DFT results

Crystal  Space group  System  Functional  50% quantile of the κL-weighted phonon frequency distribution for a 100 nm grain size [1/cm]  90% quantile of the κL-weighted phonon frequency distribution for a 100 nm grain size [1/cm]
Ba2AlTaO6  R-3m  at 600 K  r²SCAN  65  312
La6UO12  R-3  at 300 K  r²SCAN  60  160
BaW2TeO9  P2_1  at 300 K  r²SCAN  45  309
Al2GeTe  I-42d  at 300 K  r2SCAN+rVV10  66  114
CsYSe4  P4/nbm  at 300 K  r2SCAN+rVV10  45  105
LaMnSbO6  P312  at 600 K  r2SCAN+U  81  286
Lu4Zr3O12  P-1  at 600 K  r²SCAN  61  280
Ca2PtN2  I4/mmm  at 300 K  r²SCAN  80  226
Bi2W2O9  Pbcn  at 300 K  r²SCAN  92  413
TeO2  P-1  at 300 K  r2SCAN+rVV10  42  216
SrAl2C2  P-3m1  at 600 K  r²SCAN  157  381
AgPtTeO6  C2/c  at 600 K  r²SCAN  69  170
SrYCuS3  Pnma  at 600 K  r²SCAN  61  150
NaHF2  R-3m  at 300 K  r²SCAN  93  161
Cs2P2Se6  Immm  at 300 K  r2SCAN+rVV10  29  393
CaTi2SnO6  Amm2  at 600 K  r²SCAN  84  523
CaFe2O4  Pnma  at 300 K  r2SCAN+U  117  258
Sr2AuAs  Fm-3m  at 300 K  r2SCAN+rVV10  92  132
Pr2TiO5  Pnma  at 600 K  r²SCAN  67  326
Ag3(AsO4)2  P21/c  at 300 K  r²SCAN  51  172
Ge3Sb4O12  I-43d  at 600 K  r²SCAN  37  139
MnPS3  C2/m  at 600 K  r2SCAN+rVV10  52  109
ordered MgSe0.8S0.2  Immm  at 300 K  r²SCAN  86  188
BaCa2As2  P-3m1  at 600 K  r2SCAN+rVV10  56  121
LiFe2F6  P42nm  at 300 K  r2SCAN+U  78  183
half-Heusler HfPdSn  F-43m  at 600 K  r²SCAN  83  142
PdSe6Br2  P-1  at 600 K  r2SCAN+rVV10  33  100
RbSmO2  R-3m  at 600 K  r²SCAN  89  184
Mg2NiO3  P-3m1  at 300 K  r2SCAN+U  208  403
NiScGaO4  Imma  at 600 K  r2SCAN+U  103  280
SrGeN2  C2/c  at 300 K  r²SCAN  90  252
KCuNpS3  Cmcm  at 300 K  r²SCAN  53  99